Simulation summary

monoclinic TaTeS (P2_1/m) was studied in r²SCAN+rVV10, where its layer thickness between outermost atomic planes equals 3.32 Å, its bulk layer spacing d equals 6.24 Å and its shortest distance between atoms in adjacent layers equals 3.64 Å. monoclinic CuSe2Cl (P2_1/c) was studied in r²SCAN+rVV10, where its layer thickness between outermost atomic planes equals 2.87 Å, its bulk layer spacing d equals 5.05 Å and its shortest distance between atoms in adjacent layers equals 3.33 Å. rhombohedral zirconium titanium telluride ZrTi3Te8 (R-3m) was studied in r²SCAN+rVV10, where its layer thickness between outermost atomic planes equals 3.49 Å, its layer strain upon isolation from the bulk equals 0.0 %, its bulk layer spacing d equals 6.92 Å and its shortest distance between atoms in adjacent layers equals 4.05 Å. Within r²SCAN+rVV10, triclinic C8H10Cd2N4O10S (P-1) is found to have a layer thickness between outermost atomic planes of 9.14 Å, a bulk layer spacing d of 8.50 Å and a shortest distance between atoms in adjacent layers of 1.72 Å. Within r²SCAN+rVV10, monoclinic Ge3As2P (C2/m) is found to have a layer thickness between outermost atomic planes of 4.82 Å, a bulk layer spacing d of 6.73 Å and a shortest distance between atoms in adjacent layers of 3.50 Å. In2Sb2O5Cl2 (P-1) was studied in r²SCAN+rVV10, where its layer thickness between outermost atomic planes equals 7.27 Å, its bulk layer spacing d equals 8.18 Å and its shortest distance between atoms in adjacent layers equals 3.43 Å. rhombohedral Nb2CSe2 (R-3m) was studied in r²SCAN+rVV10, where its layer thickness between outermost atomic planes equals 5.89 Å, its layer strain upon isolation from the bulk equals 0.0 %, its bulk layer spacing d equals 9.14 Å and its shortest distance between atoms in adjacent layers equals 3.77 Å. Ir2S2BrCl (Pmm2) was studied in r²SCAN+rVV10, where its layer thickness between outermost atomic planes equals 5.54 Å, its bulk layer spacing d equals 7.63 Å and its shortest distance between atoms in adjacent layers equals 3.61 Å. monoclinic indium(III) chloride (C2/m) was studied in r²SCAN+rVV10, where its layer thickness between outermost atomic planes equals 2.89 Å, its bulk layer spacing d equals 5.92 Å and its shortest distance between atoms in adjacent layers equals 3.66 Å. trigonal bismuth rhodium sulfide BiRhS2 (P3m1) was studied in r²SCAN+rVV10, where its layer thickness between outermost atomic planes equals 4.99 Å, its layer strain upon isolation from the bulk equals 0.0 %, its bulk layer spacing d equals 7.84 Å and its shortest distance between atoms in adjacent layers equals 3.41 Å. monoclinic rhodium selenide RhSe4 (P2_1/c) was studied in r²SCAN+rVV10, where its layer thickness between outermost atomic planes equals 3.79 Å, its bulk layer spacing d equals 6.66 Å and its shortest distance between atoms in adjacent layers equals 3.45 Å. trigonal manganese gallium selenide Mn2Ga2Se5 (P-3m1) was studied in r²SCAN+rVV10, where its layer thickness between outermost atomic planes equals 12.73 Å, its layer strain upon isolation from the bulk equals 0.0 %, its bulk layer spacing d equals 15.99 Å and its shortest distance between atoms in adjacent layers equals 3.95 Å. Within r²SCAN+rVV10, rhombohedral BiSbTe2S (R3m) is found to have a layer thickness between outermost atomic planes of 6.94 Å, a layer strain upon isolation from the bulk of -0.3 %, a bulk layer spacing d of 10.10 Å and a shortest distance between atoms in adjacent layers of 4.00 Å. Within r²SCAN+rVV10, trigonal SbSe2 (P-3m1) is found to have a layer thickness between outermost atomic planes of 3.31 Å, a layer strain upon isolation from the bulk of -0.2 %, a bulk layer spacing d of 6.22 Å and a shortest distance between atoms in adjacent layers of 3.64 Å. Within r²SCAN+rVV10, tetragonal GdSbO2Br2 (P4mm) is found to have a layer thickness between outermost atomic planes of 5.60 Å, a layer strain upon isolation from the bulk of -0.6 %, a bulk layer spacing d of 7.95 Å and a shortest distance between atoms in adjacent layers of 3.66 Å. monoclinic tantalum platinum selenide Ta2PtSe6 (C2/m) was studied in r²SCAN+rVV10, where its layer thickness between outermost atomic planes equals 3.87 Å, its bulk layer spacing d equals 6.22 Å and its shortest distance between atoms in adjacent layers equals 3.54 Å. Within r²SCAN+rVV10, hexagonal tungsten ditelluride (P6_3/mmc) is found to have a layer thickness between outermost atomic planes of 3.60 Å, a layer strain upon isolation from the bulk of 0.0 %, a bulk layer spacing d of 7.11 Å and a shortest distance between atoms in adjacent layers of 4.06 Å. NiS6F2 (C2/m) was studied in r²SCAN+rVV10, where its layer thickness between outermost atomic planes equals 3.36 Å, its bulk layer spacing d equals 5.35 Å and its shortest distance between atoms in adjacent layers equals 2.97 Å. tetragonal Y2O2IBr (P4mm) was studied in r²SCAN+rVV10, where its layer thickness between outermost atomic planes equals 5.77 Å, its layer strain upon isolation from the bulk equals -0.2 %, its bulk layer spacing d equals 8.73 Å and its shortest distance between atoms in adjacent layers equals 4.06 Å. monoclinic Y2GeCl8 (C2/m) was studied in r²SCAN+rVV10, where its layer thickness between outermost atomic planes equals 3.93 Å, its bulk layer spacing d equals 5.97 Å and its shortest distance between atoms in adjacent layers equals 3.58 Å. monoclinic intermetallic AuBi3 (P2_1/m) was studied in r²SCAN+rVV10, where its layer thickness between outermost atomic planes equals 4.00 Å, its bulk layer spacing d equals 5.85 Å and its shortest distance between atoms in adjacent layers equals 3.42 Å. triclinic C12H13O9Rb (P-1) was studied in r²SCAN+rVV10, where its layer thickness between outermost atomic planes equals 11.94 Å, its bulk layer spacing d equals 7.83 Å and its shortest distance between atoms in adjacent layers equals 1.54 Å. Within r²SCAN+rVV10, rhombohedral niobium disulfide (R-3m) is found to have a layer thickness between outermost atomic planes of 3.05 Å, a layer strain upon isolation from the bulk of 0.2 %, a bulk layer spacing d of 6.08 Å and a shortest distance between atoms in adjacent layers of 3.59 Å. trigonal nickel dioxide (P-3m1) was studied in r²SCAN+U+rVV10, where its layer thickness between outermost atomic planes equals 1.89 Å, its layer strain upon isolation from the bulk equals -0.2 %, its bulk layer spacing d equals 4.35 Å and its shortest distance between atoms in adjacent layers equals 2.94 Å.